Calculated properties

formula & symmetry & case & measured & method & remark & result \\
\hline
Y2MnPt3Si4 & P-4m2 & neutral Pt vacancy (4-fold site), 30-atom cell, from the pure elements & - & MACE-MPA-0 (machine-learned potential) & - & E_form 3.25 eV \\
trigonal SnPb2SeTe2(11-20) surface & P3m1, #156 & 6.7 Å thick film & - & HISS+SOC & - & valence band maximum below the vacuum level 4.90 eV \\
orthorhombic strontium peroxide(1 0 0) surface & Immm, #71 & 6.3 Å thick film & - & HISS & - & valence band maximum below the vacuum level 4.53 eV \\
stannite-type CZTSe & - & As substituting for Sn (AsSn), sublattice concentration 1/5 & undoped Cu2ZnSnSe4 (kesterite, I-4): band gap 1.05 eV (direct, at zone centre, diffuse reflectance and transmission) & DFT-HSE06 & - & computed widest band gap in the vicinity of the Fermi level 0.616 eV; computed E_LUMO − E_HOMO 0.000 eV \\
orthorhombic K2CuNbSe4 (potassium copper niobium selenide) & Fddd, #70 & (0 1 0) slab, 16.7 Å thick film & - & BEEF-vdW & - & electron affinity (EA) 3.78 eV \\
chalcopyrite CdSnP2 & I-42d & Ca substituting for Sn, 1 in 10 & - & DFT-HSE06 & doubtful & total spin magnetic moment of the cell 0.250 μB; maximum spin magnetic moment on a single atom 0.016 μB \\
hexagonal LaB7C & P-6m2, #187 & - & - & HSE12 & doubtful: it includes the strain energy of another functional's geometry & enthalpy of mixing ΔH_mix from the P6/mmm end members LaC8 and LaB8 -80.93 meV atom⁻¹ \\
HfS2 & - & Cl substituting for S in a sheet, 1 in 24 & - & DFT-r2SCAN & - & lattice parameter along the a axis 3.630 angstrom; vertical height h between the lowest and highest atoms 2.952 angstrom; average bond length at the dopant site (3 nearest neighbors) 2.695 angstrom; relative change in area per atom -0.482 % \\